Within PBEsol, wurtzite magnesium selenide (space group P6<sub>3</sub>mc) is found to have a theoretical min. direct gap of 2.523 eV. Experiment gives MgSe (zinc blende, F-43m) a band gap of 4.05 eV (300 K).

Within MS2, Rh (metallic rhodium) (space group P6<sub>3</sub>/mmc) (remark: doubtful) is found to have an average Fermi velocity of 4.289 10⁵ m/s.